Formula & Symmetry & System & Functional & Result \\
\hline
trigonal Mn$_{11}$Pb$_{2}$As$_{6}$ & P-3m1 & - & r2SCAN & ρ$_{calc}$ 6.63 g cm⁻³; energy relative to competing phases 55 meV per atom; atomization energy per atom 3.36 eV atom⁻¹; DOS at E$_{F}$ 0.18 per eV per atom \\
orthorhombic CaV$_{2}$O$_{5}$ & Pmmn & - & r2SCAN+U & ρ$_{calc}$ 3.69 g cm⁻³; energy relative to competing phases -16 meV per atom \\
monoclinic Sc$_{2}$GaTiO$_{5}$ & Pm & - & r2SCAN+U & ρ$_{calc}$ 4.04 g cm⁻³; energy relative to competing phases 179 meV per atom; DOS at E$_{F}$ 0.15 per eV per atom \\
trigonal SnGe$_{2}$Sb & P-3m1 & - & r2SCAN+rVV10 & ρ$_{calc}$ 6.23 g cm⁻³; energy relative to competing phases 36 meV per atom; atomization energy per atom 3.57 eV atom⁻¹; DOS at E$_{F}$ 0.21 per eV per atom \\
tetragonal Co$_{2}$Pd$_{3}$Be$_{4}$ & I4/mmm & - & r2SCAN & ρ$_{calc}$ 8.20 g cm⁻³; energy relative to competing phases 26 meV per atom; atomization energy per atom 4.52 eV atom⁻¹; DOS at E$_{F}$ 0.36 per eV per atom \\
rhombohedral MgNi$_{3}$S$_{4}$ & R-3m & - & r2SCAN & ρ$_{calc}$ 4.56 g cm⁻³; energy relative to competing phases 45 meV per atom; atomization energy per atom 4.17 eV atom⁻¹ \\
hexagonal BaTi(BO$_{3}$)$_{2}$ & P6$_{3}$/m & - & r2SCAN+rVV10 & ρ$_{calc}$ 4.21 g cm⁻³; energy relative to competing phases 12 meV per atom; atomization energy per atom 6.78 eV atom⁻¹ \\
CaPbO3 & Pnma & - & r2SCAN & ρ$_{calc}$ 7.16 g cm⁻³; energy relative to competing phases 18 meV per atom; atomization energy per atom 4.61 eV atom⁻¹ \\
hexagonal Cr$_{3}$Fe$_{3}$Si$_{2}$B & P-62m & - & r2SCAN & ρ$_{calc}$ 6.51 g cm⁻³; energy relative to competing phases 104 meV per atom; atomization energy per atom 4.60 eV atom⁻¹; DOS at E$_{F}$ 0.49 per eV per atom \\
CaNiScO4 & Pc & - & r2SCAN+U & ρ$_{calc}$ 4.33 g cm⁻³; energy relative to competing phases 108 meV per atom \\
monoclinic In$_{4}$WO$_{5}$ & P2$_{1}$/c & - & r2SCAN & ρ$_{calc}$ 7.26 g cm⁻³; energy relative to competing phases 44 meV per atom; atomization energy per atom 4.69 eV atom⁻¹; DOS at E$_{F}$ 0.11 per eV per atom \\
monoclinic Ge$_{2}$MoO$_{7}$ & P2$_{1}$ & - & r2SCAN+rVV10 & ρ$_{calc}$ 5.77 g cm⁻³; atomization energy per atom 5.35 eV atom⁻¹ \\
triclinic MoNiIrSi$_{2}$ & P-1 & - & r2SCAN & ρ$_{calc}$ 10.05 g cm⁻³; energy relative to competing phases 100 meV per atom; atomization energy per atom 5.85 eV atom⁻¹; DOS at E$_{F}$ 0.53 per eV per atom \\
monoclinic WP$_{2}$Se$_{7}$ & P2$_{1}$ & - & r2SCAN+rVV10 & ρ$_{calc}$ 4.79 g cm⁻³; energy relative to competing phases 54 meV per atom; atomization energy per atom 3.61 eV atom⁻¹ \\
triclinic Cs$_{2}$Pb$_{5}$B$_{4}$Se$_{12}$ & P1 & - & r2SCAN+rVV10 & ρ$_{calc}$ 5.38 g cm⁻³; energy relative to competing phases 100 meV per atom; atomization energy per atom 3.77 eV atom⁻¹ \\
AgGeF3 & C2/m & - & r2SCAN & ρ$_{calc}$ 4.69 g cm⁻³; atomization energy per atom 3.78 eV atom⁻¹ \\
triclinic CrGa$_{5}$ & P-1 & - & r2SCAN & ρ$_{calc}$ 6.14 g cm⁻³; atomization energy per atom 2.94 eV atom⁻¹; DOS at E$_{F}$ 0.249 per eV per atom \\
orthorhombic InBi & Pnnm & - & r2SCAN+rVV10 & ρ$_{calc}$ 7.52 g cm⁻³; atomization energy per atom 2.60 eV atom⁻¹; DOS at E$_{F}$ 0.058 per eV per atom \\
monoclinic La$_{2}$NiMnO$_{6}$ & P2$_{1}$/m & - & r2SCAN+U & ρ$_{calc}$ 6.91 g cm⁻³; energy relative to competing phases 29 meV per atom \\
triclinic CaPt$_{2}$O$_{5}$ & P-1 & no spin & r2SCAN & ρ$_{calc}$ 7.92 g cm⁻³; atomization energy per atom 4.81 eV atom⁻¹ \\
monoclinic HfIrSiTe$_{6}$ & P2$_{1}$/m & - & r2SCAN+rVV10 & ρ$_{calc}$ 7.64 g cm⁻³; energy relative to competing phases 18 meV per atom; atomization energy per atom 4.29 eV atom⁻¹; DOS at E$_{F}$ 0.06 per eV per atom \\
triclinic Sr$_{2}$MnOS$_{3}$ & P1 & - & r2SCAN & ρ$_{calc}$ 3.54 g cm⁻³; energy relative to competing phases 56 meV per atom \\
monoclinic Ba$_{3}$WInP$_{4}$ & P2$_{1}$/m & - & r2SCAN & ρ$_{calc}$ 5.40 g cm⁻³; energy relative to competing phases 95 meV per atom; atomization energy per atom 4.23 eV atom⁻¹; DOS at E$_{F}$ 0.35 per eV per atom \\
tetragonal Li$_{2}$FeF$_{4}$ & P-42m & - & r2SCAN+U & ρ$_{calc}$ 2.76 g cm⁻³; energy relative to competing phases 137 meV per atom \\